Computed values

1. stishovite (SiO$_{2}$) (#136), +1.2% [001]/[100] shear strain: CHGNet 0.3.0 (machine-learned potential) E(ε) − E(0) 0.712 meV atom⁻¹, τ$_{shear}$ 2.295 GPa
2. cubic antiperovskite Na$_{3}$OCl, +1% (111) biaxial strain: GGA-PBEsol frequency of the lowest Γ-point optical mode (negative values denote imaginary frequencies) 67.48 1/cm, orientationally averaged electronic relative permittivity ε$_{r}$,∞ 2.935, long-wavelength refractive index n$_{∞}$ averaged over polarisation directions 1.713, birefringence (n$_{e}$ − n$_{o}$) -0.001
3. AgNi2BiO4 (C2/m): PBE+U net magnetization 0.25 μB per atom
4. alpha′-Ag$_{3}$In (#221): SCAN mean carrier speed at the Fermi energy 12.89 10⁵ m/s
5. hcp Al (#194), +1.5% [1$\bar{1}$00]/[11$\bar{2}$0] shear strain: PET-OMAD-S (machine-learned potential) E(ε) − E(0) 0.330 meV atom⁻¹, τ$_{shear}$ 0.448 GPa
6. TiSiO$_{4}$ (#82): GGA-PBE E$_{f}$ -2.85 eV per atom
7. Fe$_{4}$SeTe$_{3}$ (#99): rev-vdW-DF2 net magnetization 0.95 μB per atom
8. CdZnAs$_{4}$ (#22): GGA-PBE V/N 24.1 Å³/atom
9. W2SSe3 (P-3m1), P-3m1 order with 20% unlike pairs: GFN1-xTB (tight binding) V/N 18.3 Å³/atom
10. MgGa$_{2}$P$_{2}$ (#166): r²SCAN (remark: doubtful: it includes the strain energy of another functional's geometry) E$_{f}$ -0.47 eV per atom
11. YSc2N3 (P4/mmm), -0.75% biaxial strain in the (100) plane: HSE computed direct band gap 0.853 eV
12. GdNi9Ge4 (I4/mcm): PBE+U lattice parameter along the a axis 7.931 Å, lattice parameter c 11.74 Å